DFT results

* C (space group Fd-3m), S on C's site next to interstitial H, charge 0, spin 1/2, about Cs symmetry, nucleus: C with 3 C at 1.47 to 1.55 Å and 1 S at 1.71 Å, 1.71 Å from the atom with the most spin, mean of 2 alike: HSE06 carbon-13 contact hyperfine coupling 65.2 MHz, b(¹³C) (where A∥ = a + 2b) 7.47 MHz, net spin within the atom's Voronoi cell 0.081 electrons, s-projected spin magnetization within the atom's PAW sphere 0.009 electrons, PAW-sphere p spin population of the atom 0.032 electrons